r2SCAN+rVV10 predicts that t-Hf0.5Zr0.5O2:Eu (P42/nmc) with 6.25% Eu on the cation sublattice and 1.56% charge-compensating V_O on the O sublattice (unstressed, disorder represented by a single Hf15Zr15Eu2O63 quasirandom cell) has a Z*(Eu), mean of 4.05 e, a Z*(Hf), mean of 5.26 e, a Z*(Zr), mean of 5.37 e and a Z*(O), mean of -2.66 e.